DFT results

crystal; space group; functional; density [g/cm³]; energy above competing phases [meV/atom]; cohesive energy [eV/atom]
TlLaSnCl6; P3, No. 143; r2SCAN+rVV10; 4.78; 6; 3.95